Calculated properties

According to r²SCAN, LiCd₂GaS₄ (I4̄2m, tetragonal) (lattice parameters set to LiZn₂GaS₄ values) has a mean distance to the nearest neighbour of 2.283 Å and a mean distance from the Cd site to its 4 nearest neighbours of 2.438 Å.

At the r2SCAN+D3(BJ)-ATM level, SrAl₂S₄ (I422, tetragonal) shows a hole mass (harmonic mean over directions) of 1.364 m_e.

According to BLYP, Ir₂ZnAl (I4/mmm, tetragonal) has a volume of 14.4 Å³ per atom.

According to HISS, Cs2MoCl5 (P4/mmm) (remark: not the ground state; doubtful) has a hole mass (harmonic mean over directions) of 2.197 m_e.

According to PBEsol, RbAg2AuS2 (C2/m) (-1.6% biaxial strain in the (010) plane) has a lowest optical phonon at the zone centre (negative if imaginary) of 49.65 cm⁻¹, a mean electronic relative permittivity of 5.864 and a long-wavelength refractive index (mean over directions) of 2.422.

At the PBEsol level, Sc₃MoRu₂ (P4/mmm, tetragonal) shows a calculated band gap of 0.00 eV.

According to r²SCAN, Fe₂Pt (Fd3̄m, cubic) (remark: without LO-TO splitting) has a highest zone-center phonon of 441 cm⁻¹.

At the r²SCAN level, In₃Ga₂AsSb₄ (R3m, rhombohedral) shows a volume of 31.3 Å³ per atom.

At the PBEsol level, NiPtAl₂ (P4/mmm, tetragonal) (uniaxial strain ε = -1.6% along [001]) shows a lowest optical phonon at the zone centre (negative if imaginary) of 113.9 cm⁻¹.

According to DD-RSH-CAM, Bi2O2Se (I4/mmm) (+1% uniaxial strain along [100]) has a calculated band gap of 0.98 eV.

At the r²SCAN level, SrIrGe₃ (Fmm2, orthorhombic) shows a volume of 20.2 Å³ per atom.

According to HSE12s, RbKS (Pnma) has a volume of 32.6 Å³ per atom.